crystal & method & remark & reaction energy with each species adsorbed separately [eV] \\
\hline
the reaction NCCN* → 2 CN* on Ru(10-15) & RPBE//rev-vdW-DF2 & not checked against measurements & -2.02 \\
reaction Mo(CH2CHCH2)Cp(CO)2* → Mo(cyclo[CCHCHCHCH])(CH2CHCH2)(CO)2* + H* on Mo(321) & r²SCAN+rVV10//rev-vdW-DF2 & this method puts whole depositions too far uphill & -1.13 \\